Calculated properties

| compound | space group | case | functional | remark | result | observed |
|---|---|---|---|---|---|---|
| zinc-blende AlAs | F-43m | -1% uniaxial strain along [111] | PBEsol | - | hole mass (harmonic mean over directions) 0.235 m_e; energy relative to the unstrained cell 0.917 meV/atom; uniaxial stress, positive in tension -1.247 GPa | - |
| Li2O | Fm-3m, #225 | at 5 gigapascals | GLLB-SC | - | hole mass (harmonic mean over directions) 1.655 m_e | - |
| B3 ZnO | - | - | LDA | - | hole mass (harmonic mean over directions) 0.355 m_e | ZnO (P63mc): hole mass = 0.59 m_e (overall value) |
| ordered Al0.5In0.5Sb | P-4m2, #115 | - | PBE | doubtful: the gap is so narrow that the bands may be inverted | hole mass (harmonic mean over directions) 0.055 m_e | - |
| AlBP2 | P3m1, #156 | - | RPBE | - | hole mass (harmonic mean over directions) 0.412 m_e | - |
| MgZn2O3 | I-4m2 | +4.5% uniaxial strain along [001], other dimensions held | PBE+D3(BJ) | - | hole mass (harmonic mean over directions) 0.665 m_e | - |
| ordered CdS0.5Te0.5 | P-4m2, #115 | - | PBE | - | hole mass (harmonic mean over directions) 0.179 m_e | - |
| wurtzite AlP | P6_3mc, #186 | - | PBEsol | - | hole mass (harmonic mean over directions) 0.434 m_e; shear modulus (Hill average) 44.31 GPa; Young's modulus (Hill average) 113.6 GPa; elastic constant C11 152.3 GPa; elastic constant C12 60.98 GPa | - |
| cubic GaP | - | at 1 gigapascals | PBE | - | hole mass (harmonic mean over directions) 0.218 m_e | GaP (F-43m) at ambient pressure: hole mass = 0.5 m_e (mean value) |
| AlH3 | R-3c, #167 | at 15 gigapascals | PBEsol | - | hole mass (harmonic mean over directions) 0.636 m_e; shear modulus (Hill average) 73.45 GPa; Young's modulus (Hill average) 177.2 GPa; elastic constant C11 192.4 GPa; elastic constant C12 39.19 GPa | - |
| wurtzite BeS | P6_3mc, #186 | - | r2SCAN | - | hole mass (harmonic mean over directions) 0.586 m_e | - |
| CaZn2As2 | P-3m1, #164 | in the CaZn2P2 lattice | revTPSS | - | hole mass (harmonic mean over directions) 0.170 m_e | - |
| Cu3Sc2GaO6 | C2/m, #12 | - | LDA | doubtful | hole mass (harmonic mean over directions) 3.272 m_e | - |
| greenockite (CdS) | - | - | vdW-DF-cx | - | hole mass (harmonic mean over directions) 0.321 m_e | hole mass = 0.8 m_e (wurtzite) |
| InI | Cmcm, #63 | - | LDA | - | hole mass (harmonic mean over directions) 0.154 m_e | - |
| YScN2 | P3m1, #156 | in the YAlN2 lattice | LDA | - | hole mass (harmonic mean over directions) 1.774 m_e | - |